Calculated properties

Compound, Symmetry, System, Functional, Remark, Result, lab value
AlFe₆Ge, "R-3m, rhombohedral", (11-26) facet, DFT (r2SCAN), -, surface formation energy 2.1 J/m², -
Ti₃W₁₃, "Amm2, orthorhombic", (001) facet, DFT (r2SCAN), -, surface formation energy 3.2 J/m², -
Au₇CaRa₁₂, "R-3, rhombohedral", (12-32) facet, DFT (r2SCAN), -, surface formation energy 0.4 J/m², -
NbSi₁₀W₄, "I4/mmm, tetragonal", -, DFT (r2SCAN), -, density 9.01 g/cm³; energy above the convex hull of competing phases 20 meV atom⁻¹; cohesive energy 6.00 eV/atom; D(E_F) 0.15 per eV per atom, -
NbOsSi, Pnma, (100) surface, DFT (r2SCAN), -, surface formation energy 2.6 J/m², -
Ca₂CuPd₃, "R-3m, rhombohedral", (11-23) facet, DFT (r2SCAN), -, surface formation energy 1.1 J/m², -
NiTe₂Zr₆, "P-62m, hexagonal", -, DFT (r2SCAN), -, shear modulus 67 GPa; Young's modulus (Y) 169 GPa, -
Ba₄Cl₅Sb, "Pmn2₁, orthorhombic", (010) facet, DFT (r2SCAN), -, surface formation energy 0.3 J/m², -
Ge₂IrO₄₈Si₂₁, "C2, monoclinic", -, hybrid DFT (HSE06), -, computed E_gap 2.6 eV, -
BiInO₂, "P6₃/mmc, hexagonal", -, r²SCAN+rVV10, -, density 8.88 g/cm³; energy above the convex hull of competing phases 58 meV atom⁻¹; cohesive energy 4.11 eV/atom; D(E_F) 0.13 per eV per atom, -
AsInTeZn, "R3m, rhombohedral", -, r²SCAN+rVV10, -, density 5.64 g/cm³; energy above the convex hull of competing phases 10 meV atom⁻¹; cohesive energy 2.91 eV/atom, -
CSnZr₃, "Cmcm, orthorhombic", -, r²SCAN+rVV10, -, crystal elongation from the Wulff construction 1.01; flatness of the Wulff polyhedron 1.15; percentage of total facet area from the dominant form in the equilibrium morphology 31 %; area-averaged γ of the equilibrium crystal shape (ECS) 2.01 J/m²; 5 nm particle formation energy -0.516 eV/atom; particle sphericity from the Wulff construction 0.93, -
BaBe₂N₂, "I4/mcm, tetragonal", (001) facet, DFT (r2SCAN), may be polar, surface formation energy 1.7 J/m², -
AcAlO3, Pm-3m, (110) surface, DFT (r2SCAN), -, surface formation energy 1.7 J/m², -
ordered Mg₀.₂Zn₀.₈O, "I4/m, tetragonal", -, G₀W₀@r²SCAN, -, computed QP gap at the G0W0 level 3.55 eV, "Mg0.2Zn0.8O (alloy, wurtzite, P63mc): optical gap 3.75 eV (film, 300 K, nominal composition, Mg fraction 0.1725 by EDX, Tauc plot of absorption)"
SiSe, Cmc21, -, TASK, -, computed E_gap 0.8 eV, -
Hf₅N₄Sc, "C2/m, monoclinic", silicon at an interstitial site (Siᵢ), DFT (r2SCAN), -, interstitial silicon binding energy -0.95 eV; effective volume of one added silicon atom 16.4 Å3; Δμ_tot of the cell upon incorporation of a single Si atom 0.00 Bohr magnetons, -
ScSnTi, "P4/nmm, tetragonal", -, DFT (r2SCAN), -, ΔH_f -0.6 eV/atom, -
OsAl, Pm-3m, -, DFT (r2SCAN), -, bulk modulus B_0 257 GPa, -
As₄Mo₃Ti, "Pm, monoclinic", -, DFT (r2SCAN), -, mean atomic volume 16 Å3/atom, -
ordered CdTe₀.₈S₀.₂, "R3m, rhombohedral", -, G₀W₀@r²SCAN (with r²SCAN's spin-orbit coupling added), -, computed lowest direct G₀W₀ quasiparticle gap including SOC 1.11 eV; computed minimum direct gap minus fundamental gap from G0W0 with spin-orbit coupling 0.00 eV, -
GeLa₂Pd₂, "C2/c, monoclinic", (31-1) facet, DFT (r2SCAN), -, electron work function 3.3 eV, -
LiNb₈Rh₂₃, "P4/mmm, tetragonal", -, DFT (r2SCAN), -, mean atomic volume 14 Å3/atom, -
BaPdBi, P-6m2, (10-11) surface, DFT (r2SCAN), -, surface formation energy 0.6 J/m², -
Sc3RhZn2, Cmmm, -, DFT (r2SCAN), -, bulk modulus B_0 99 GPa, -
Al₃LaO₇Sr, "Cmm2, orthorhombic", -, "r²SCAN+U ΔSCF, scaled to measurement", -, estimated lowest 4f→5d absorption energy of Ce³⁺ 3.59 eV, -
AsNiO₃, "R-3, rhombohedral", -, r²SCAN+U, -, magnetization M 0.0 μB/atom, -
KLa₄Se₅, "C2/m, monoclinic", -, DFT (r2SCAN), -, density 5.59 g/cm³; energy above the convex hull of competing phases 24 meV atom⁻¹; cohesive energy 5.09 eV/atom; D(E_F) 0.44 per eV per atom, -
Ca₅In₃, "I4/mcm, tetragonal", -, DFT (r2SCAN), -, crystal elongation from the Wulff construction 1; flatness of the Wulff polyhedron 1.248; percentage of total facet area from the dominant form in the equilibrium morphology 40 %; area-averaged γ of the equilibrium crystal shape (ECS) 0.62 J/m²; 5 nm particle formation energy -0.311 eV/atom; particle sphericity from the Wulff construction 0.95, -
Bi₈Br₄CrS₁₆Sb₃, "C2/m, monoclinic", -, hybrid DFT (HSE06), -, computed E_gap 1.0 eV, -
GeNi₅Si, "P4/mmm, tetragonal", -, DFT (r2SCAN), -, ΔH_f -0.3 eV/atom, -
CLa₂Re₂Si₂, "C2/m, monoclinic", -, DFT (r2SCAN), -, mean atomic volume 19 Å3/atom, -